Compound	Space group	System	Functional	Remark	Result
MoAlN2	P3m1	-	HISS	-	density of states within about 0.4 eV of the Fermi level 0.479 states/eV per atom
Y2PtTe	R3m	(11-20)-oriented surface, 10.3 Å slab	r²SCAN+SOC	doubtful: it includes the strain energy of another functional's geometry	surface energy 1.1 J/m²
Mg4Sc5Ni	P4/mmm	(110)-oriented surface, 9.0 Å slab	DFT (r2SCAN)	-	work function 3.4 eV
NiAgCu5	I4mm	neutral missing Cu atom (site 4 of 5), 35-atom supercell	DFT (r2SCAN)	-	density of states within about 0.4 eV of the Fermi level 0.542 states/eV per atom